Calculated properties

Ru$_3$Ta$_2$Nb (Cmmm, #65) by SevenNet-l3i5 (machine-learned potential) (remark: doubtful: the cell and its end members may not have kept one structure) => energy of mixing from NbTa5 and NbRu5 in the Cmmm structure -260.5 meV/atom